| Compound | Symmetry | System | Functional | Remark | Result |
|---|---|---|---|---|---|
| ordered PtS0.75Se1.25 | - | two-dimensional crystal | HSE12s | doubtful | ionization potential (IP) 6.2 eV |
| TaNb11 | Immm | - | PBEsol | without LO-TO splitting | highest-frequency Γ mode without LO–TO splitting 202 cm^-1 |
| Ti3VFe4 | P4/mmm | - | r2SCAN | doubtful | N(E) within ~0.2 eV of EF 0.455 states/eV per atom; spin polarization around the Fermi energy 49.46 %; largest local magnetic moment (spin contribution) 1.418 μ_B |
| CaAl2Se4 | - | (100) film, about 7 Å thick (on the ordered crystal's own axes) | PBEsol | - | CBM depth below vacuum 3.3 eV |
| ZnScAlSnN4 | Pm | - | LDA | - | enthalpy of formation -1.1 eV atom⁻¹ |
| ordered Sc0.2In0.8N | Cm | - | PBEsol | - | volume 15 Å³/atom |
| SrCu2Si2 | I4/mmm | Li at the Cu position, 1 in 10 | PBEsol | - | ΔE_sub 0.1 eV |
| TiNbSi4 | C2/m | (110) surface, 10.2 Å film | HSEsol | - | work function φ 3.6 eV |
| BeZnTe2 | I-42d | (110) face, 6.2 Å film | HSE06 | - | ionization potential (IP) 5.9 eV |
| Cr4AuGaC2 | P-6m2 | neutral Ga-on-Cr antisite defect (site 1 of 2), 32-atom cell, from the pure elements | r2SCAN | doubtful: the cells may be in different spin or electronic states, so their differences needn't come from the stated change | ΔEf -0.3 eV |
| orthorhombic Cu2GeSe3 | - | - | r2SCAN | - | N(E) within ~0.4 eV of EF 0.170 states/eV per atom |
| hexagonal BaFeO3 | - | Mn at the Fe position (site 2 of 2), 1 in 6 | optPBE-vdW | - | ΔE_sub -1.3 eV |